Calculated properties

When Au2Fe (space group I4/mmm) is calculated with r2SCAN, the density is 15.59 g/cm³, the energy above competing phases is 51 meV/atom, the cohesive energy is 3.79 eV/atom and the states at Fermi level is 0.57 per eV per atom.
When Mg3O2 (space group P-3m1) is calculated with r2SCAN, the density is 2.97 g/cm³, the energy above competing phases is 24 meV/atom, the cohesive energy is 4.52 eV/atom and the states at Fermi level is 0.07 per eV per atom.